DFT results

| Crystal | Symmetry | Case | Theory | Largest shift of a host atom [Å] |
|---|---|---|---|---|
| Zr$_{2}$PbBaO$_{6}$ | No. 38 | Pb$_{i}^{0}$ center, 30-atom supercell | DFT (PBEsol) | 1.096 |
| Mn$_{2}$Na$_{14}$O$_{9}$ | No. 147 | V$_{O}^{0}$ center (site 2 of 3), 25-atom supercell | DFT (r2SCAN) | 0.176 |
| MoWTaP$_{3}$ | No. 156 | O$_{i}^{0}$ center, 24-atom supercell | DFT (LDA) | 0.629 |
| W3MoSe4Te4 | Cm | neutral Se interstitial, 24-atom cell | PBE+D3(BJ) | 0.362 |